Computed values

[r2SCAN+rVV10 and r2SCAN] (H3O)Al(H5O2)F5·2H2O (space group Pc): largest harvesting figure = 0.44 GPa